DFT results

We ran HSE06 on r²SCAN geometries on an O atom (bonded to 2 In and 1 Ga; 3.89 Å from the defect) at an O vacancy holding one H (charge +1; as H on metal; the missing O was bonded to 1 In and 2 Ga; nearest metals Ga at 1.5 Å, Ga at 2.0 Å, In at 2.5 Å, In at 3.2 Å and Ga at 3.6 Å) in melt-quenched amorphous InGaZnO$_4$ (quench rate 3 K/ps) (remark: such values missed their lab check; a learned potential made the glass; includes a lasting rearrangement of the glass) and found that its ¹⁷O quadrupolar coupling constant C_Q is 5.01 MHz.